DFT results

compound & space group & system & theory & closest potassium–carbon distance, charge state +1 [Å] \\
\hline
orthorhombic Si2CN4 & Aea2 & K_i defect & DD-RSH-CAM & 2.62 \\